First-principles data

## Na2O7Si2Zn2 (No. 40), (100) facet
DFT-r2SCAN results
remark: may be polar
surface energy: 1.2 J/m²

## phosphoryl dibromide fluoride (No. 62), (031) facet
r2SCAN+rVV10 results
surface energy: 0.1 J/m²

## sarcopside-type nickel orthophosphate, (101) facet
r2SCAN+U results
surface energy: 0.8 J/m²

## tetragonal SiS2 (I-42d), (101) surface
r2SCAN+rVV10 results
surface energy: 0.9 J/m²

## CaFeSi2O6 (C2/c), (110) surface
DFT-r2SCAN results
surface energy: 0.8 J/m²

## In2AlAsS3 (Cm), (010) surface
r2SCAN+rVV10 results
surface energy: 0.5 J/m²

## IrO4Sc (No. 13), (100) facet
DFT-r2SCAN results
surface energy: 1.1 J/m²

## LaP3O9·3H2O (No. 174), (11-20) facet
r2SCAN+rVV10 results
surface energy: 0.6 J/m²